Simulation summary

| Crystal | Symmetry | Functional | Bulk modulus [GPa] |
|---|---|---|---|
| hexagonal VGaC2 | P63mc, hexagonal | PET-OMAD-S (machine-learned potential) | 164 |
| SnSi$_{3}$CGe$_{3}$ | Cm | SevenNet-0 (machine-learned potential) | 70 |
| Ag$_{5}$In$_{3}$ | P-3m1 | PET-OMat-S (machine-learned potential) | 57 |
| Cd4Mg3ZnTe8 | I-4m2 | PET-OMAD-S+D3(BJ) (machine-learned potential) | 43 |
| Sc$_{3}$Y$_{2}$AlN$_{6}$ | C2 | DFT (PBE) | 161 |
| Hf$_{3}$Co$_{3}$Ge$_{2}$Si | P-6 | MACE-MPA-0 (machine-learned potential) | 174 |
| HfZr$_{2}$N$_{3}$ | P-3m1 | MACE-MPA-0 (machine-learned potential) | 259 |
| HfTi$_{2}$N$_{3}$ | I4/mmm | DFT (PBEsol) | 286 |
| Fe$_{2}$PtPd | Pmmm | EAM (force field) | 187 |
| PdPt3 | Pm-3m | DFT (PBE) | 230 |
| MgCdZn$_{3}$S$_{5}$ | R3m | PET-OMat-S (machine-learned potential) | 61 |
| Mg$_{2}$CdZnO$_{4}$ | P3m1 | DFT-LDA | 130 |
| In$_{4}$GaP$_{5}$ | R3m | SevenNet-0+D3(BJ) (machine-learned potential) | 65 |
| SnGe3Se2Te2 | Cm | PET-OMat-S (machine-learned potential) | 31 |
| Zn$_{5}$S$_{2}$SeTe$_{2}$ | Imm2 | Stillinger-Weber (force field) | 83 |
| L12 AlCo$_{3}$ | - | DFT-LDA | 239 |
| InGaSc$_{2}$O$_{6}$ | Cm | DFT (PBEsol) | 111 |
| RbZrFeAs$_{2}$ | I-4m2 | DFT (PBEsol) | 33 |
| TaNbN$_{2}$ | P-6m2 | PET-OMAD-S (machine-learned potential) | 305 |
| Bi2Sb2SeTe5 | Pm | PET-OMat-S+D3(BJ) (machine-learned potential) | 37 |
| rubidium aluminate | Pna2$_{1}$ | DFT (PBE) | 62 |
| Sc$_{2}$CN | P4/mmm | r2SCAN+D3(BJ) | 188 |
| TaNbP$_{2}$O$_{10}$ | P4mm | DFT (PBEsol) | 130 |
| Te$_{3}$Se | Im-3m | DFT (PBEsol) | 63 |